| crystal | symmetry | functional | remark | result |
|---|---|---|---|---|
| Sr-Pd compound SrPd7 | Fm-3m | HSE12 | - | density of states within about 0.2 eV of the Fermi level 0.831 states/eV per atom |
| potassium sodium indium iodide K2NaInI4 | P2/m | r²SCAN | without LO-TO splitting | highest zone-center phonon frequency 131 cm-1 |
| Br2 Cd1 I2 Pb1 | C2/m | HSE06+D3(BJ) | - | formation energy -1.1 eV/atom |
| niobium tungsten aluminum nitride NbW2AlN4 | P3m1 | GGA-PBEsol | - | volume 12 Å³/atom |